First-principles data

* Ta-V-Mn compound Ta2VMn (space group P4/mmm, #123): DFT-PBEsol E_f -0.14 eV atom⁻¹
* barium strontium copper oxide BaSrCuO3 (space group Pmmm, #47), superlattice with 1/1 periodicity: DFT-r2SCAN E_f -2.21 eV atom⁻¹
* barium zirconium arsenide BaZrAs2 (space group P6_3/mmc, #194): rSCAN (remark: doubtful: it includes the strain energy of another functional's geometry) E_f -1.31 eV atom⁻¹
* CuGeAsTe (space group R3m, #160): RPA@r²SCAN E_f -0.03 eV atom⁻¹
* rock-salt GaTe (space group Fm-3m, #225): DFT-r2SCAN E_f -0.22 eV atom⁻¹ [measured: GaTe (C2/m): formation enthalpy -78 kJ/mol (298 K, calorimetry)]
* FeNiGe2 (space group P6/mmm), 2 + 2 superlattice: PET-OMat-S (machine-learned potential) E_f -0.19 eV atom⁻¹
* Zr-Ru-Rh compound Zr4RuRh3 (space group Amm2, #38): r²SCAN+D3(BJ) E_f -0.83 eV atom⁻¹
* titanium cobalt germanide TiCoGe (space group Pnma, #62): DFT-PBEsol E_f -0.69 eV atom⁻¹
* hafnium tungsten nitride HfW2N (space group P4/nmm, #129): DFT-HSE06 E_f -0.83 eV atom⁻¹
* Sc-Bi compound ScBi (space group P6_3/mmc, #194): vdW-DF-cx (remark: doubtful: it includes the strain energy of another functional's geometry) E_f -0.75 eV atom⁻¹
* Co4Fe (space group R-3m): DFT-PBEsol E_f 0.04 eV atom⁻¹
* Pt3PdCoNiGe6 (space group Pm, #6): MACE-MPA-0 (machine-learned potential) E_f -0.28 eV atom⁻¹
* Hf4S2Se5Te (space group P3m1): rev-vdW-DF2 E_f -1.37 eV atom⁻¹
* Al3BiTe2 (space group I4/mmm): DFT-PBEsol E_f -0.11 eV atom⁻¹
* Ta-Ni-Pd compound TaNi2Pd (space group Pmmn, #59): MS-PBEl (remark: doubtful: it includes the strain energy of another functional's geometry) E_f -0.35 eV atom⁻¹
* V-Mn compound VMn2 (space group I4/mmm, #139): DFT-r2SCAN E_f 0.15 eV atom⁻¹
* Ta-Fe compound Ta3Fe (space group Cmcm, #63): DFT-PBEsol E_f -0.02 eV atom⁻¹
* francium zinc cadmium arsenide Fr2ZnCdAs2 (space group P-6m2, #187), superlattice with 1/1 periodicity: r²SCAN-L E_f -0.44 eV atom⁻¹
* Ba-Au-Ga compound BaAu3Ga (space group I4mm, #107): OFR2 (remark: doubtful: it includes the strain energy of another functional's geometry) E_f -0.58 eV atom⁻¹
* V-Zn-Ga compound VZnGa2 (space group I-4m2, #119): vdW-DF (remark: doubtful: it includes the strain energy of another functional's geometry) E_f 0.02 eV atom⁻¹
* Pt-Au-In compound Pt2AuIn (space group I4/mmm, #139): DFT-r2SCAN E_f -0.34 eV atom⁻¹
* Fe2CuCo2NiCdGa (space group Pmm2, #25), superlattice with 3/3 periodicity: DFT-PBEsol E_f 0.04 eV atom⁻¹
* ScHf2P (space group Cmcm): DFT-PBEsol E_f -0.81 eV atom⁻¹
* scandium aluminum telluride ScAlTe2 (space group P-6m2, #187), superlattice with 2/2 periodicity: r²SCAN+D3(BJ)-ATM E_f -0.76 eV atom⁻¹
* cerium tin oxide CeSnO4 (space group P4/nmm, #129), superlattice with 2/2 periodicity: DFT-r2SCAN E_f -2.57 eV atom⁻¹
* Fe-In compound Fe2In (space group P-3m1, #164): DFT (LDA) E_f 0.21 eV atom⁻¹
* strontium nickel tin germanide SrNiSnGe2 (space group I4mm, #107): DFT-PBEsol E_f -0.48 eV atom⁻¹
* La-Ag-In compound LaAg2In2 (space group I4/mmm, #139): PET-OMat-S (machine-learned potential) E_f -0.30 eV atom⁻¹
* TiSeHBr (space group R3m, #160): TM (remark: doubtful: it includes the strain energy of another functional's geometry) E_f -1.05 eV atom⁻¹
* Pd-Ag-Al compound Pd2AgAl (space group P4/mmm, #123): WC (remark: doubtful: it includes the strain energy of another functional's geometry) E_f -0.60 eV atom⁻¹
* Ag2AuIn (space group P3m1): TPSS E_f -0.01 eV atom⁻¹
* Ni2AlSiGe2 (space group P1): PET-OMat-S (machine-learned potential) E_f -0.34 eV atom⁻¹